Ag impurity in the Σ5 (001) twist GB of bcc Mo, one solute atom per 0.99 nm² by DFT-r2SCAN (remark: only its sign was checked against measurements) → Rice-Wang change in the work of separation per solute atom (negative if embrittling) (solute at its most stable site on either fracture surface) -1.59 eV, change in the work of separation per area (solute at its most stable site on either fracture surface) -0.26 J/m²
reaction Ta((CH3)3CNH)N* + H* → TaN* + (CH3)3CNH2* on N-terminated ε-TaN(10-11) by RPBE//rev-vdW-DF2 (remark: this method puts whole depositions too far uphill) → reaction energy (each species adsorbed separately) 0.67 eV
initially clean m-HfO2(-111) with substitutional S_O at an areal density of 3.1 nm⁻², reaction O(surface) + 1/2 S2(g) → S(surface) + 1/2 O2(g), 1.31 nm² cell by RPBE//r2SCAN+rVV10 (remark: not checked against measurements) → mean reaction energy (from zero up to this coverage) 1.62 eV
free-standing (111) slab of polar orthorhombic (Pca21) Hf0.5Zr0.5O2 with 5 cation layers, polar axis c, Hf and Zr in alternate planes, with 1 H2O taken up on each face and 1 × (H⁺ taken off on the positive face and H⁺ added on the negative face) per 45 Å² cell by r2SCAN+rVV10 (remark: not checked against measurements) → mean bond length in cation layer 1 (counted from the polarization's positive face) 2.140 Å, mean bond length in cation layer 2 (counted from the polarization's positive face) 2.139 Å, mean bond length in cation layer 3 (counted from the polarization's positive face) 2.139 Å, mean bond length in cation layer 4 (counted from the polarization's positive face) 2.138 Å, mean bond length in cation layer 5 (counted from the polarization's positive face) 2.129 Å